Computed values

| crystal | symmetry | system | method | result |
|---|---|---|---|---|
| (10-11) hexagonal Pd2Ge surface | - | - | the study of adsorption in the RPA (on RPBE's orbitals and structures) | RPA site-preference energy of CO (top minus best other site) -0.04 eV |
| (001) orthorhombic intermetallic Dy4Ni3Ir surface | Pmm2 | - | the study of adsorption in the RPA (on RPBE's orbitals and structures) | RPA site-preference energy of CO (top minus best other site) 0.27 eV |
| NbZn5 | Cmmm | (010) surface | the study of adsorption in the RPA (on RPBE's orbitals and structures) | RPA site-preference energy of CO (top minus best other site) -0.13 eV |
| (0001) rhombohedral intermetallic MoPd3 surface | R-3m | - | the study of adsorption in the RPA (on RPBE's orbitals and structures) | RPA site-preference energy of CO (top minus best other site) 0.49 eV; energy of on-top H relative to its most favourable other adsorption site in the random phase approximation 0.65 eV |